Calculated properties

LDA predicts that alpha-quartz BeF2 (P3121) (remark: doubtful) has a directional harmonic mean hole mass ⟨1/m_h*⟩⁻¹ of 5.476 m_0. LDA gives elpasolite Cs2NaYCl6 (remark: doubtful) a directional harmonic mean hole mass ⟨1/m_h*⟩⁻¹ of 1.505 m_0. WC predicts that Li2PtCl6 (Fm-3m) has a directional harmonic mean hole mass ⟨1/m_h*⟩⁻¹ of 2.067 m_0. PBE+D3(BJ) predicts that 3C-SiC (F-43m) has a directional harmonic mean hole mass ⟨1/m_h*⟩⁻¹ of 0.499 m_0. Experiment gives it a hole mass of 0.45 m_e (3C).